First-principles data

| Formula | Space group | Theory | ΔH_f [eV atom⁻¹] | lab value |
|---|---|---|---|---|
| BaCd2As2 | Pnma | HSE06+D3 | -0.74 | - |
| spinel Cu2GeO4 | I41/amd | r²SCAN+U | -1.27 | - |
| Ti2O2N | C2/m | r²SCAN | -2.74 | - |
| KLa5Ti5O18 | R3 | GGA-PBEsol | -3.32 | - |
| Zn2GeO4 (zinc orthogermanate) | Pmn2_1 | r²SCAN | -1.71 | - |
| Nb4Pb3Te | P4/nmm | r²SCAN+rVV10 | -0.11 | - |
| LaB3O6 | Cc | HSE | -2.84 | - |
| CsTi3GeBi4 | P6/mmm | r²SCAN | -0.37 | - |
| In4AsP3 | P-43m | r²SCAN+rVV10 | -0.35 | - |
| Cu3Zn2Ga | P3m1 | r²SCAN | -0.10 | - |
| Lu3Au3Bi4 | I-43d | r²SCAN+rVV10 | -0.61 | - |
| KAlO2 | Pbca | r²SCAN+rVV10 | -2.85 | formation enthalpy = -1141 kJ/mol (298 K) |